DFT results

Calculations on tetragonal BeSO₄ (at 4 GPa) with GGA-PBE yield a static εr of 4. Calculations on BaWO₃ (barium tungsten oxide) (Pm3̄m, #221) with r²SCAN yield a mean density of states in a window of roughly ±0.2 eV centred on EF of 0.337 states/eV per atom. With GGA-PBEsol, we obtain for FeCoPtNi intermetallic (Pmmm, #47) a mean density of states in a window of roughly ±0.2 eV centred on EF of 0.727 states/eV per atom, a degree of spin polarisation around EF of -47.11 % and a max. atomic spin moment ms of 2.885 μ_B. With LDA, we obtain for CdCePd intermetallic (P6̄2m, #189) a net magnetic moment μ of 0.2 μ_B/atom.